First-principles data

Calculations on the reaction SiBr4* → SiBr3* + Br* on Si-terminated TiSi(210) (axes b < c < a) with r2SCAN+rVV10//rev-vdW-DF2 (remark: the same calculation in rev-vdW-DF2 missed its lab check; the saddle is mainly another motion than the bond's breaking) yield an activation barrier from the adsorbed reactant of 0.20 eV and an energy of the transition state relative to the gas-phase reactant of -0.56 eV.
Calculations on the reaction Mo((CH3)3CNH)(NH3)* → Mo((CH3)3CN)(NH3)* + H* on Mo/N-terminated β-Mo2N(001) with rev-vdW-DF2 (remark: this method missed its lab check; the program warned about an electronic state; the barrier may be too low, as DFT didn't follow the whole path) yield an activation barrier from the adsorbed reactant of 1.06 eV.
Calculations on the reaction MoCp2* → Mo(cyclo[CCHCHCHCH])(Cp)* + H* on Si-terminated Mo3Si(110) with optB88-vdW//rev-vdW-DF2 (remark: the same calculation in rev-vdW-DF2 missed its lab check) yield an activation barrier from the adsorbed reactant of 0.37 eV.
With rev-vdW-DF2, we obtain for SiCl2F* → SiCl2* + F* on the Ni/Si-terminated NiSi(010) surface (lattice parameters b < a < c) (remark: this method missed its lab check) an activation barrier from the adsorbed reactant of 0.44 eV.
Calculations on the reaction Rh(acac)(cod)* → Rh(cyclo[CH2CH2CHCHCH2CHCHCH])(acac)* + H* on Rh(111) precovered with 10.2 Si per nm² (1.57 nm² cell, acac: acetylacetonate, cod: 1,5-cyclooctadiene) with optB88-vdW//rev-vdW-DF2 (remark: the same calculation in rev-vdW-DF2 missed its lab check on clean surfaces' barriers; a bond is so stretched that an adsorbate may be little more than its pieces; an adsorbed state may be short-lived; the barrier may be far too high, as the path may not begin at the reactant's lowest pose; the surface itself rearranges; only an estimate, as no saddle converged) yield an activation barrier from the adsorbed reactant of 1.36 eV.
Calculations on the decomposition of surface-bound C2H6 to surface-bound C2H5 and hydrogen adatom on Mo(111) with rev-vdW-DF2 (remark: this method missed its lab check) yield an activation barrier from the adsorbed reactant of 0.55 eV and an energy of the transition state relative to the gas-phase reactant of 0.25 eV.
With rev-vdW-DF2, we obtain for the reaction BOC(CF3)(CHC(CF3)(O))* → hfac* + B* on Cu(111) (hfac: hexafluoroacetylacetonate) (remark: this method missed its lab check) an activation barrier from the adsorbed reactant of 1.92 eV.
With r2SCAN+rVV10//rev-vdW-DF2, we obtain for the reaction AlH2(Me-amd)* → AlH(Me-amd)* + H* on Al/Rh-terminated RhAl(110) (Me-amd: N,N'-dimethylacetamidinate) (remark: the same calculation in rev-vdW-DF2 missed its lab check) an activation barrier from the adsorbed reactant of 0.05 eV and an energy of the transition state relative to the gas-phase reactant of -3.84 eV.
Calculations on the reaction CH3Br* → CH3* + Br* on Si-terminated TaSi2(10-12) with rev-vdW-DF2 (remark: this method missed its lab check) yield an activation barrier from the adsorbed reactant of 0.84 eV and an energy of the transition state relative to the gas-phase reactant of 0.40 eV.
With RPBE//rev-vdW-DF2, we obtain for the reaction TaCp(CO)4* → TaCp(CO)3* + CO* on Al-terminated Al3Ta(110) precovered with 17.2 Al per nm² (in-plane cell area 1.86 nm²) (remark: the reactant is unbound in this method, so this means little) an activation barrier from the adsorbed reactant of 0.45 eV.
Calculations on the reaction NbBr* → Nb* + Br* on Si-terminated NbSi2(10-12) with RPBE//rev-vdW-DF2 yield an activation barrier from the adsorbed reactant of 1.20 eV.
Calculations on the decomposition of surface-bound HCOOH to surface-bound HCOO and hydrogen adatom on Ru(0001) with RPBE//rev-vdW-DF2 yield an activation barrier from the adsorbed reactant of 0.39 eV and an energy of the transition state relative to the gas-phase reactant of 0.20 eV.